r2SCAN linear response gives Mg2MnSbN (P4/mmm) (transition: Néel) a Curie-Weiss temperature from linear response of -810 K, a linear-response magnon bandwidth W of 64 meV and a magnon velocity from linear response of 36.9 km/s.